{"compound": "InGaSe2", "system": "sheet", "method": "PBE+D3(BJ)", "formation energy [eV/atom]": -0.45}